Simulation summary

Q: What does LDA on r2SCAN+rVV10 geometries give for a wurtzite Al0.67Sc0.33N(0001) thin-film capacitor with its top and bottom Mo(110) electrodes shorted together (8 cation planes thick, ordered alloy with zigzag chains of the rarer cation, bcc Mo strained to fit the film, abrupt single-domain model, with 1/3 N removed and 1/3 O added for each outermost cation at its top interface, at the bottom electrode) (remark: the same calculation in r2SCAN+rVV10 missed its lab check; includes any change in the interface's bonding)?
A: The n-type Schottky barrier for P away from the electrode relative to P toward it is -0.37 eV.